Calculated properties

According to r2SCAN, a (110)-oriented surface of KH2PO2 (C2/c, No. 15) (H-terminated, with HPO beneath) has an outer atoms move out from slab middle (H) of 0.12 Å.
At the r2SCAN level, a (110)-oriented surface of VAu2 (Immm, No. 71) (VAu2-terminated, with VAu2 beneath) shows an outer atoms move out from slab middle (Au) of 0.05 Å and an outer atoms move out from slab middle (V) of -0.06 Å.
At the r2SCAN level, the (110) surface of Sr (Fm-3m) (ending in half a plane of Sr over Sr) shows an outer atoms move out from slab middle (Sr) of -0.18 Å.
According to r2SCAN, a (0001)-oriented surface of YV6Sn6 (P6/mmm, No. 191) (terminated by half a layer of Sn, with Sn beneath) has an outer atoms move out from slab middle (Sn) of 0.08 Å.